At the r2SCAN+rVV10 level, the reaction PH2C(CH3)3(g) → PHC(CH3)3* + H* (dissociative adsorption; PHC(CH3)3 goes to the In atom and H to the Sb atom) at two bonded surface atoms (bare In and bare Sb) on InSb(110) clean surface (1.80 nm² cell) shows a Bader partial charge of the reacting antimony atom at the transition state of -0.35 e, a Bader partial charge of the reacting indium atom at the transition state of 0.57 e, a Bader partial charge of the reacting phosphorus atom at the transition state of 0.67 e and a Bader partial charge of the reacting hydrogen atom at the transition state of -0.10 e.